DFT results

NbSSe$_{3}$W (space group Pmn2$_{1}$, orthorhombic), substitutional chlorine impurity at the sulfur site, 1 out of 4 by r2SCAN+SOC → average DOS within approximately ±0.4 eV of the Fermi level 0.352 states/eV per atom
CaLa$_{2}$O$_{6}$Rh (space group R-3, rhombohedral) by TM → average DOS within approximately ±0.4 eV of the Fermi level 0.418 states/eV per atom, spin polarization P close to the Fermi level -60.09 %, maximum local spin moment 0.605 μB
Nb$_{2}$NiSi$_{2}$ (space group C2/m, monoclinic) by BEEF-vdW → average DOS within approximately ±0.4 eV of the Fermi level 0.364 states/eV per atom
Au$_{2}$Sb$_{2}$Sn (space group R-3m, rhombohedral) by HSE06 → average DOS within approximately ±0.4 eV of the Fermi level 0.426 states/eV per atom
AsSc$_{2}$Te(11-20) slab (space group P6$_{3}$/mmc, hexagonal), 3.9 Å thick by HSE12 → average DOS within approximately ±0.4 eV of the Fermi level 0.420 states/eV per atom
1T-PtSe2 (space group P-3m1), Bi substituting for Pt, 1 in 9 by rev-vdW-DF2 (remark: doubtful: it relaxed to a cell whose proportions differ from the given one's by over 8%) → average DOS within approximately ±0.4 eV of the Fermi level 0.324 states/eV per atom
Y2Rh5P2 (space group P4/mmm), neutral P vacancy, 36-atom cell by PBEsol → average DOS within approximately ±0.4 eV of the Fermi level 0.580 states/eV per atom
Ag$_{6}$InSn (space group P-6m2, hexagonal), substitutional bismuth impurity at the tin site, 1 out of 6 by r2SCAN+SOC → average DOS within approximately ±0.4 eV of the Fermi level 0.280 states/eV per atom
La$_{2}$MgMoO$_{6}$ (space group R-3, rhombohedral), neutral magnesium-on-lanthanum antisite defect, supercell size: 30 atoms by PBEsol → average DOS within approximately ±0.4 eV of the Fermi level 0.354 states/eV per atom, spin polarization P close to the Fermi level 89.32 %, total spin moment per cell 5 μB, maximum local spin moment 0.950 μB
Al$_{2}$Ir$_{3}$Ta (space group P4/mmm, tetragonal) by LDA → average DOS within approximately ±0.4 eV of the Fermi level 0.302 states/eV per atom
La6AgAu3 (space group Amm2) by r2SCAN → average DOS within approximately ±0.4 eV of the Fermi level 1.024 states/eV per atom, Hill shear modulus 18.11 GPa, isotropic Young's modulus in the Voigt–Reuss–Hill (VRH) scheme 47.01 GPa, mixing enthalpy with respect to I4/mmm La$_{3}$Au$_{2}$ and I4/mmm La$_{3}$Ag$_{2}$ -1.654 meV atom⁻¹, ν$_{H}$ 0.298, v$_{L}$ (polycrystal) 2.677 km/s
ZrTi3Mn2 (space group P4/mmm) by PBEsol → average DOS within approximately ±0.4 eV of the Fermi level 1.215 states/eV per atom, Hill shear modulus 42.75 GPa, isotropic Young's modulus in the Voigt–Reuss–Hill (VRH) scheme 116.8 GPa, c$_{11}$ 274.4 GPa, c$_{12}$ 100.9 GPa, c$_{13}$ 92.27 GPa